DFT results

Crystal, Case, Functional, Remark, C_Q(¹¹⁵In) [MHz], ηQ
amorphous InGaZnO4 of low density (4.75 g/cm³), "In atom (with a share of the trapped electrons; neighbours O at 2.11, 2.11 and 2.17 Å; nearest metal Ga at 2.68 Å; 1.59 Å from the defect) at an O vacancy (charge 0; the missing O was bonded to 1 In and 2 Ga; nearest metals In at 1.6 Å, Ga at 1.6 Å, Ga at 2.5 Å, Ga at 3.3 Å and Ga at 3.6 Å)", HSE06 on r2SCAN geometries, "such values missed their lab check, which had only other elements; a learned potential made the glass; includes a lasting rearrangement of the glass", -282, 0.49